crystal	space group	method	Hill shear modulus [GPa]	VRH Young's modulus [GPa]	C11 [GPa]	C12 [GPa]	C44 [GPa]
HfPd5	F-43m	SevenNet-0 (machine-learned potential)	31.76	89.01	182.2	133.9	38.15